insertion of AlF into the H3Ge–Br bond | OrbMol (a learned potential, on PBE0 structures) | complex binding energy 17.81 kJ mol⁻¹ | ΔE_rxn -148.88 kJ mol⁻¹
H3Ge-NHSiH3 bond activation by insertion of GaH | CCSD(T) at the basis limit | complex binding energy 40.69 kJ mol⁻¹ | energy barrier of the insertion reaction 54.30 kJ mol⁻¹ | ΔE_rxn -151.84 kJ mol⁻¹
insertion of SiFI into the H3Si–F bond | OrbMol (a learned potential, on PBE0 structures) | complex binding energy 20.37 kJ mol⁻¹ | energy barrier of the insertion reaction 57.50 kJ mol⁻¹
H3Si-NH2 bond activation by insertion of CF(OH) | CCSD(T) at the basis limit | complex binding energy -60.18 kJ mol⁻¹ | energy barrier of the insertion reaction 53.81 kJ mol⁻¹ | ΔE_rxn -122.45 kJ mol⁻¹
insertion of SiHF into the H3Si–Cl bond | MP2 (PySCF) | complex binding energy 18.93 kJ mol⁻¹ | energy barrier of the insertion reaction 11.93 kJ mol⁻¹
H3Si-AsH2 bond activation by insertion of GaCl | OrbMol (a learned potential, on PBE0 structures) | complex binding energy 14.42 kJ mol⁻¹ | ΔE_rxn -39.98 kJ mol⁻¹
H3Si-NH2 bond activation by insertion of GeH2 | CCSD(T) at the basis limit | complex binding energy 78.87 kJ mol⁻¹ | energy barrier of the insertion reaction 4.39 kJ mol⁻¹ | ΔE_rxn -111.40 kJ mol⁻¹
insertion of GaH into the H3Si–I bond | ωB97M-V (Psi4) | complex binding energy 20.63 kJ mol⁻¹ | energy barrier of the insertion reaction 35.35 kJ mol⁻¹ | ΔE_rxn -123.95 kJ mol⁻¹
H3Si-PH2 bond activation by insertion of CHF | OrbMol (a learned potential, on PBE0 structures) | complex binding energy 112.24 kJ mol⁻¹ | energy barrier of the insertion reaction -78.93 kJ mol⁻¹ | ΔE_rxn -311.80 kJ mol⁻¹
insertion of InF into the H3Si–I bond | OrbMol (a learned potential, on PBE0 structures) | complex binding energy 28.67 kJ mol⁻¹ | energy barrier of the insertion reaction 119.42 kJ mol⁻¹ | ΔE_rxn -11.84 kJ mol⁻¹
H3SiH2Si-OH bond activation by insertion of SiHCl | MP2 (PySCF) | complex binding energy 65.12 kJ mol⁻¹ | energy barrier of the insertion reaction -35.03 kJ mol⁻¹ | ΔE_rxn -222.42 kJ mol⁻¹
H3Si-PH2 bond activation by insertion of Si(OH)(NH2) | MP2 (PySCF) | complex binding energy 8.52 kJ mol⁻¹ | energy barrier of the insertion reaction 79.24 kJ mol⁻¹ | ΔE_rxn -122.95 kJ mol⁻¹